{"formula": "PdPt3In4", "sg": "Im-3m, #229", "case": "uniaxially strained by +0.75% along [110]", "xc": "HSE", "mean atomic volume [Å^3/atom]": 17.6}
{"formula": "NbCo3", "sg": "R-3m, #166", "xc": "MACE-MPA-0 (machine-learned potential)", "G_Hill [GPa]": 96.68, "Hill-averaged Young's modulus [GPa]": 255.0, "single-crystal elastic constant C11 [GPa]": 387.2, "single-crystal elastic constant C12 [GPa]": 182.4, "single-crystal elastic constant C13 [GPa]": 145.6, "single-crystal elastic constant C33 [GPa]": 388.4}
{"formula": "Zn4SiGeO8", "sg": "C2/m, #12", "xc": "rigid-ion Morse (force field)", "mean atomic volume [Å^3/atom]": 10.0}
{"formula": "ordered Ga0.8Al0.2Sb", "sg": "Cm, #8", "case": "+1.6% biaxial strain parallel to (11-20)", "xc": "r²SCAN", "calculated minimum direct band gap [eV]": 0.262, "expt.": "Ga0.8Al0.2Sb (alloy, F-43m): band gap = 0.94 eV (300 K, cast ingot, p-type 8.6e17 to 2.8e18 cm-3, optical)"}
{"formula": "MnAl6Ge2", "sg": "P-62m, #189", "case": "in the MnAl6Si2 lattice", "xc": "HSE", "calculated energy gap [eV]": 0.00}
{"formula": "SrCrO2", "sg": "P4/mmm, #123", "case": "+2% biaxial strain parallel to (100)", "xc": "SevenNet-l3i5 (machine-learned potential)", "strain energy [meV per atom]": 6.788, "mean biaxial stress (tension positive) [GPa]": 3.708}
{"formula": "Fe2Pd7", "sg": "Fmmm, #69", "case": "FM state", "xc": "BEEF-vdW", "remark": "doubtful: it includes the strain energy of another functional's geometry", "formation energy per atom [eV atom⁻¹]": -0.05}
{"formula": "CGe14Si", "sg": "P3m1, #156", "xc": "GGA-PBEsol", "formation energy per atom [eV atom⁻¹]": 0.19}
{"formula": "BaCuSi", "sg": "P6_3/mmc, #194", "xc": "GGA-PBEsol", "density [g/cc]": 5.246, "mean nearest-neighbor separation [Å]": 2.730, "unit-cell parameter a [Å]": 4.128, "c lattice constant [Å]": 9.820, "avg. NN distance at the Cu site (3 neighbors) [Å]": 2.384}
{"formula": "Fe4CoAl5", "sg": "P4/mmm", "xc": "GGA-PBEsol", "unit-cell parameter a [Å]": 2.839, "c lattice constant [Å]": 14.22, "density [g/cc]": 6.045, "mean nearest-neighbor separation [Å]": 2.459}
{"formula": "Cd2Hg2SeTe3", "sg": "R-3m, #166", "xc": "GGA-PBEsol", "remark": "doubtful", "DOS within ~0.2 eV of EF [states/eV per atom]": 0.529}
{"formula": "Na4Mn3ZnF12", "sg": "Im-3m, #229", "xc": "r²SCAN", "magnetic moment per atom [μB/atom]": 0.25}
{"formula": "InCuS", "sg": "R-3m", "xc": "GGA-PBEsol", "formation energy per atom [eV atom⁻¹]": -0.02}
{"formula": "MnPdO4", "sg": "P2_1/c, #14", "xc": "HSE", "magnetic moment per atom [μB/atom]": 0.00}
{"formula": "VCuGa2", "sg": "P4/mmm, #123", "xc": "optB88-vdW", "remark": "without LO-TO splitting", "highest-frequency Γ mode without LO–TO splitting [cm-1]": 279}
{"formula": "chalcopyrite magnesium silicon phosphide", "case": "uniaxially strained by -3% along [110]", "xc": "HSE", "calculated energy gap [eV]": 2.13, "expt.": "unstrained MgSiP2 (chalcopyrite, I-42d): band gap = 2.03 eV (298 K, pseudodirect, E perpendicular to c, photoconductivity)"}